Simulation summary

Within LAK + Landauer transport, the fcc Ir(111) / 12.1 Si atoms per nm² / fcc Ir(111) junction (listed from the bottom up, close-packed rows parallel, the two leads twinned) (remark: the same calculation in r2SCAN missed its lab check on sharp joins of pure metals; an idealized interface) is found to have an AR of 1.05 fΩ m², an average reflection probability R of 66.1 % and a Landauer G/A of 0.6305 ×10¹⁵ S/m².
a contact between two (111) faces of Al3Sc in the L12 structure with 3.5 chlorine atoms per square nanometer in between (stacking from bottom to top, close-packed rows parallel, leads aligned) was studied in LAK + Landauer transport (remark: the same calculation in r2SCAN missed its lab check on sharp joins of pure metals; an idealized interface), where its AR equals 1.60 fΩ m², its average reflection probability R equals 46.4 % and its Landauer G/A equals 0.2895 ×10¹⁵ S/m².
the Σ5 (210)[001] symmetric tilt grain boundary in bcc W was studied in PBEsol + Landauer transport (remark: the same calculation in r2SCAN missed its lab check), where its AR equals 1.32 fΩ m², its average reflection probability R equals 55.3 % and its Landauer G/A equals 0.4183 ×10¹⁵ S/m².
the fcc Rh(111)/S/fcc Rh(111) junction with 12.4 S atoms per nm² (listed from the bottom up, close-packed rows parallel, the two leads twinned) was studied in PBEsol + Landauer transport (remark: the same calculation in r2SCAN missed its lab check on sharp joins of pure metals; an idealized interface; a lower structure may exist), where its AR equals 0.998 fΩ m², its average reflection probability R equals 68.4 % and its Landauer G/A equals 0.6852 ×10¹⁵ S/m².
the Σ31 (651)[-111] symmetric tilt grain boundary in bcc Mo was studied in r2SCAN + Landauer transport (remark: this method missed its lab check; may not be converged), where its AR equals 0.628 fΩ m², its average reflection probability R equals 42.4 % and its Landauer G/A equals 0.6751 ×10¹⁵ S/m².
Within PBEsol + spin-orbit coupling + Landauer transport, the Σ31 (7-32)[11-2] symmetric tilt grain boundary in CsCl-type IrAl (remark: the same calculation in r2SCAN missed its lab check on pure metals' clean boundaries) is found to have an AR of 7.94 fΩ m², an average reflection probability R of 71.1 % and a Landauer G/A of 0.08958 ×10¹⁵ S/m².
Within PBEsol + Landauer transport, the Σ11 (77-1)/(-5-57)[1-10] asymmetric tilt grain boundary in fcc Cu (remark: the same calculation in r2SCAN missed its lab check; a lower structure may exist; may depend on the cell's size) is found to have an AR of 0.185 fΩ m², a mean electron reflection probability for incidence from the (77-1) grain of 19.4 %, a mean electron reflection probability for incidence from the (-5-57) grain of 15.4 % and a Landauer G/A of 0.9439 ×10¹⁵ S/m².
Within PBEsol + Landauer transport, the fcc Rh(111) / 4 atomic planes of fcc Al(111) / fcc Rh(111) junction (stack read upward, imposed strain up to 3.2%, close-packed rows along a common direction, upper lead aligned with the lower) (remark: the same calculation in r2SCAN missed its lab check on sharp joins of pure metals; an idealized interface) is found to have an AR of 0.928 fΩ m², an average reflection probability R of 66.8 % and a Landauer G/A of 0.7200 ×10¹⁵ S/m².
the asymmetric 43.1° grain boundary (3 -15 5)/(13 -9 3) (Σ37) in fluorite NiSi2 was studied in PBEsol + Landauer transport (remark: the same calculation in r2SCAN missed its lab check on pure metals' clean boundaries; a form of nearly equal energy has another resistance), where its AR equals 3.14 fΩ m², its mean electron reflection probability for incidence from the (3 -15 5) grain equals 64.0 %, its mean electron reflection probability for incidence from the (13 -9 3) grain equals 65.1 % and its Landauer G/A equals 0.2053 ×10¹⁵ S/m².
Within PBEsol + Landauer transport, the asymmetric 48.9° grain boundary (1 -4 0)/(-10 -2 7) (Σ51) in fluorite AuAl2 (remark: the same calculation in r2SCAN missed its lab check on pure metals' clean boundaries) is found to have an AR of 1.17 fΩ m², a mean electron reflection probability for incidence from the (1 -4 0) grain of 46.7 %, a mean electron reflection probability for incidence from the (-10 -2 7) grain of 45.9 % and a Landauer G/A of 0.3953 ×10¹⁵ S/m².
the bcc Mo(110) / about 7 Å of melt-quenched MoO2 / fcc Rh(111) junction (the lowest in energy of 3 small samples, listed from the bottom up, matched at 14:15 surface cells, strained by up to 1.7%, each crystal's close-packed rows turned from the last one's by 11°) was studied in PBEsol + Landauer transport (remark: the same calculation in r2SCAN missed its lab check on sharp joins of pure metals; a learned potential made the glass; its magnetic state is unsure), where its AR equals 7.30 fΩ m², its mean probability of electron backscattering into the lower Mo for incidence from that side equals 89.7 %, its average reflection probability R for electrons incident from the upper Rh side equals 94.2 % and its Landauer G/A equals 0.1260 ×10¹⁵ S/m².
the fcc Al(111)/O/fcc Al(111) junction with 14.5 O atoms per nm² (listed from the bottom up, close-packed rows parallel, the two leads twinned) was studied in PBEsol + Landauer transport (remark: the same calculation in r2SCAN missed its lab check on sharp joins of pure metals; an idealized interface), where its AR equals 6.45 fΩ m², its average reflection probability R equals 90.5 % and its Landauer G/A equals 0.1404 ×10¹⁵ S/m².
Within PBEsol + Landauer transport, the Ti-terminated C49 TiSi2(010) / 8 F atoms per nm² / Si2-terminated C49 TiSi2(010) junction (stack given from the bottom upwards, close-packed rows aligned) (remark: the same calculation in r2SCAN missed its lab check on sharp joins of pure metals; an idealized interface) is found to have an AR of 14.9 fΩ m², an average reflection probability R of 76.8 % and a Landauer G/A of 0.05155 ×10¹⁵ S/m².
the asymmetric 35.4° grain boundary (1 -4 1)/(-11 -4 5) (Σ27) in bcc Ta was studied in PBEsol + Landauer transport (remark: the same calculation in r2SCAN missed its lab check), where its AR equals 0.811 fΩ m², its mean electron reflection probability for incidence from the (1 -4 1) grain equals 59.5 %, its mean electron reflection probability for incidence from the (-11 -4 5) grain equals 59.0 % and its Landauer G/A equals 0.7300 ×10¹⁵ S/m².
Within LAK + Landauer transport, the Σ37 (743)[-111] symmetric tilt grain boundary in CsCl-type NiAl (remark: the same calculation in r2SCAN missed its lab check on pure metals' clean boundaries; a lower structure may exist; may depend on the cell's size) is found to have an AR of 0.462 fΩ m², an average reflection probability R of 32.5 % and a Landauer G/A of 0.7049 ×10¹⁵ S/m².
Within PBEsol + Landauer transport, the Σ29 (423)[11-2] symmetric tilt grain boundary in fluorite CoSi2 (remark: the same calculation in r2SCAN missed its lab check on pure metals' clean boundaries) is found to have an AR of 1.74 fΩ m², an average reflection probability R of 58.8 % and a Landauer G/A of 0.3384 ×10¹⁵ S/m².